Computed values

At the r2SCAN+rVV10 level, Cd2Sn2SbAs3 [No. 5] shows a Cd a-axis RMS displacement at 298 K of 0.141 Å, a b-axis RMS displacement of Cd at 298 K of 0.140 Å, a Cd c-axis RMS displacement at 298 K of 0.139 Å, a Sn a-axis RMS displacement at 298 K of 0.107 Å, a b-axis RMS displacement of Sn at 298 K of 0.113 Å and a Sn c-axis RMS displacement at 298 K of 0.112 Å.